Compound, Case, Theory, Remark, Result
HCN* → CH* + N* on Ru(0001) precovered with 5.9 N/nm², surface cell area 1.02 nm², rev-vdW-DF2, "this method missed its lab check on clean surfaces' barriers; the barrier may be too high, as the path starts above the reactants' lowest state", "intrinsic activation energy of the surface step, from the adsorbed reactant 1.17 eV; reverse activation energy relative to the separately adsorbed products 1.48 eV; transition-state energy relative to that on the clean surface, both referenced to the gas phase 1.36 eV"
SiFCH3* dissociation into CH3* and SiF* on Mo(110), -, rev-vdW-DF2, this method missed its lab check, "intrinsic activation energy of the surface step, from the adsorbed reactant 0.29 eV"